DFT results

Calculations on RbPrTe₂ [#166] with SevenNet-0 (machine-learned potential) yield a shear modulus (Hill average) of 9.99 GPa, a Young's modulus (Hill average) of 25.92 GPa, an elastic constant C11 of 40.84 GPa, an elastic constant C12 of 15.74 GPa, an elastic constant C13 of 13.97 GPa and an elastic constant C33 of 27.47 GPa.
Calculations on SrCaBi₆ [#38] with MACE-MPA-0 (machine-learned potential) yield a shear modulus (Hill average) of 9.84 GPa, a Young's modulus (Hill average) of 27.44 GPa, a highest zone-centre vibration of the computed cell of 126.0 cm⁻¹, an energy relative to the P4/mmm order of -0.377 meV/atom, a Poisson's ratio (Hill average) of 0.395 and a longitudinal speed of sound in a polycrystal of 2.518 km/s.
Calculations on HfZrO4 [Pm] with DFT-r2SCAN yield a shear modulus (Hill average) of 90.49 GPa, a Young's modulus (Hill average) of 240.8 GPa, a Poisson's ratio (Hill average) of 0.331, a longitudinal speed of sound in a polycrystal of 6.612 km/s and a transverse speed of sound in a polycrystal of 3.324 km/s.
With PET-OMat-S (machine-learned potential), we obtain for TaAu2 [Immm] a shear modulus (Hill average) of 50.17 GPa, a Young's modulus (Hill average) of 138.2 GPa, a Poisson's ratio (Hill average) of 0.377, a longitudinal speed of sound in a polycrystal of 3.736 km/s, a transverse speed of sound in a polycrystal of 1.659 km/s and an elastic Debye temperature of 214.9 K.
With DFT-r2SCAN, we obtain for RbKSnCl₆ [#82] a shear modulus (Hill average) of 5.52 GPa, a Young's modulus (Hill average) of 14.61 GPa, an elastic constant C11 of 25.30 GPa, an elastic constant C12 of 6.23 GPa and an elastic constant C13 of 10.80 GPa.
With PET-MAD-S 1.6 (machine-learned potential), we obtain for Cd₃HgSe₄ [#160] a shear modulus (Hill average) of 14.45 GPa, a Young's modulus (Hill average) of 39.39 GPa, an elastic constant C11 of 71.83 GPa, an elastic constant C12 of 38.12 GPa, an elastic constant C13 of 33.63 GPa and an elastic constant C33 of 76.14 GPa.
Calculations on Na₂Cr₂O₇ (sodium dichromate) [#12] with SevenNet-0 (machine-learned potential) yield a shear modulus (Hill average) of 11.47 GPa, a Young's modulus (Hill average) of 30.09 GPa, a Poisson's ratio (Hill average) of 0.312, a longitudinal speed of sound in a polycrystal of 4.082 km/s, a transverse speed of sound in a polycrystal of 2.134 km/s and an elastic Debye temperature of 283.8 K.
With SevenNet-0 (machine-learned potential), we obtain for MnCo₂Tl₃ [#123] a shear modulus (Hill average) of 11.89 GPa, a Young's modulus (Hill average) of 33.88 GPa, an elastic constant C11 of 86.88 GPa, an elastic constant C12 of 64.44 GPa, an elastic constant C13 of 67.94 GPa and an elastic constant C33 of 111.3 GPa.
Calculations on TbInS₂ [#166] with MACE-MPA-0 (machine-learned potential) yield a shear modulus (Hill average) of 21.53 GPa, a Young's modulus (Hill average) of 53.51 GPa, an elastic constant C11 of 77.08 GPa, an elastic constant C12 of 14.83 GPa, an elastic constant C13 of 15.06 GPa and an elastic constant C33 of 68.27 GPa.
Calculations on Ta₃Pd [#65] (at a pressure of 8 GPa) with EAM (force field) (remark: doubtful: it relaxed to a cell whose proportions differ from the given one's by over 8%) yield a shear modulus (Hill average) of 52.64 GPa, a Young's modulus (Hill average) of 145.8 GPa, a Poisson's ratio (Hill average) of 0.385, a longitudinal speed of sound in a polycrystal of 4.206 km/s, a transverse speed of sound in a polycrystal of 1.818 km/s and an elastic Debye temperature of 238.2 K.
Calculations on Sr₂ZnO₂I₂ [#12] with MACE-MPA-0 (machine-learned potential) yield a shear modulus (Hill average) of 11.01 GPa, a Young's modulus (Hill average) of 30.26 GPa, a Poisson's ratio (Hill average) of 0.374, a longitudinal speed of sound in a polycrystal of 3.328 km/s, a transverse speed of sound in a polycrystal of 1.494 km/s and an elastic Debye temperature of 170.9 K.
Calculations on Al3PAs2 [P-3m1] with GFN1-xTB (tight binding) yield a shear modulus (Hill average) of 37.74 GPa, a Young's modulus (Hill average) of 99.14 GPa, an elastic constant C11 of 137.5 GPa, an elastic constant C12 of 57.61 GPa, an elastic constant C13 of 71.77 GPa and an elastic constant C33 of 119.9 GPa.
With DFT-r2SCAN, we obtain for Cs₂KInF₆ [#225] (lattice fixed to that of Cs₂KNiF₆) a shear modulus (Hill average) of 25.61 GPa, a Young's modulus (Hill average) of 68.60 GPa, an elastic constant C11 of 142.7 GPa, an elastic constant C12 of 35.53 GPa and an elastic constant C44 of 14.84 GPa.
With SevenNet-0 (machine-learned potential), we obtain for Lu₂BiO₂ [#139] a shear modulus (Hill average) of 20.98 GPa, a Young's modulus (Hill average) of 57.92 GPa, an elastic constant C11 of 139.8 GPa, an elastic constant C12 of 113.1 GPa, an elastic constant C13 of 53.03 GPa and an elastic constant C33 of 80.31 GPa.
With SevenNet-l3i5 (machine-learned potential), we obtain for Lu2Sc6SbAs7 [Imm2] a shear modulus (Hill average) of 38.11 GPa, a Young's modulus (Hill average) of 98.09 GPa, a Poisson's ratio (Hill average) of 0.287, a longitudinal speed of sound in a polycrystal of 4.620 km/s, a transverse speed of sound in a polycrystal of 2.526 km/s and an elastic Debye temperature of 299.3 K.
Calculations on TiMnCoSn [#216] with DFT-r2SCAN yield a shear modulus (Hill average) of 116.4 GPa, a Young's modulus (Hill average) of 291.3 GPa, an elastic constant C11 of 344.3 GPa, an elastic constant C12 of 120.3 GPa and an elastic constant C44 of 119.5 GPa.